Calculations on Al8N2P4SbAs [Amm2] (-0.75% uniaxial strain parallel to [001]) with r2SCAN yield a lattice constant a of 7.663 Å, a lattice constant b of 7.487 Å, a lattice constant c of 10.29 Å, a density of 3.174 g/cm³, a mean distance to the nearest neighbour of 2.164 Å and a shortest distance from P to its first shell of neighbours of 2.335 Å. Calculations on MgCdY6Sn4 [P4/mmm] with MACE-MPA-0 (machine-learned potential) (remark: without LO-TO splitting) yield a top optical phonon of 210 cm⁻¹. Calculations on Pb3Si4C2Ge5 [R3m] with PBEsol yield a density of states within about 0.4 eV of the Fermi level of 0.233 states/eV per atom. With r2SCAN, we obtain for KScBi2O6 [R3] an elastic constant C13 of 69.79 GPa, an elastic constant C33 of 122.1 GPa, an elastic constant C44 of 46.37 GPa, a Poisson's ratio (Hill average) of 0.317, a longitudinal speed of sound in a polycrystal of 5.019 km/s and a transverse speed of sound in a polycrystal of 2.598 km/s. With HSE06, we obtain for La2PdP2 [P63/mmc] (at 1.5 GPa) a theoretical band gap of 0.00 eV. With PBEsol, we obtain for Pd7Al3 [C2/m] a lowest optical phonon at the zone centre (negative if imaginary) of 87.25 cm⁻¹. With HSE03, we obtain for TiZnGa2 [P4/mmm] an elastic Debye temperature of 432.9 K. With r2SCAN, we obtain for Tl2S5 [C2/m] a hole mass (harmonic mean over directions) of 0.347 m_e. Calculations on Ca2SnMg2Se5 [I4mm] with r2SCAN yield a hole mass (harmonic mean over directions) of 0.105 m_e. Calculations on HfS2Br2 [C2/m] (+4.5% equibiaxial strain in (001), other strain components zero) with HSE06+D3 yield a theoretical band gap of 2.51 eV. With r2SCAN, we obtain for Ba5SrLa2Cd8 [I4/mmm] a volume of 35.2 Å³ per atom. With PBEsol, we obtain for TaMo3O8 [R-3] (lattice fixed to that of TaRu3O8) (remark: doubtful: the result may have an error that comes from the set-up or the analysis) a largest spin moment on one atom of 1.199 μB. With HSE06, we obtain for Sn4Hg2S3Te3 [Pm] (at 2 GPa) a volume of 28.5 Å³ per atom. With SevenNet-0 (machine-learned potential), we obtain for Nb2Co3Cu [R-3m] a lowest optical phonon at the zone centre (negative if imaginary) of 33.48 cm⁻¹. With HSE06, we obtain for NaLiTa2O6 [R3] (ordered, space group R3, 50% unlike pairs) an energy of formation of -2.61 eV per atom. With HISS+SOC, we obtain for CaTl2Se2O8 [R-3m] a theoretical smallest direct gap of 5.838 eV, an elastic constant C11 of 42.62 GPa, an elastic constant C12 of 38.50 GPa, an elastic constant C13 of 8.68 GPa, an elastic constant C33 of 19.33 GPa and an elastic constant C44 of 3.63 GPa.